| Crystal | System | Theory | Shortest bond from adsorbate C to surface Mo [Å] | Shortest bond from adsorbate N to surface Mo [Å] | Shortest bond from adsorbate H to surface Mo [Å] | Largest change in Hf-N bond length on adsorption [Å] | Largest change in C-N bond length on adsorption [Å] | Largest change in C-H bond length on adsorption [Å] |
|---|---|---|---|---|---|---|---|---|
| Hf(NEt2)4 adsorbed on bare Mo(110) | undissociated, 0.65 molecules/nm² | r2SCAN+rVV10 | 2.66 | 2.33 | 2.15 | 0.161 | 0.037 | 0.031 |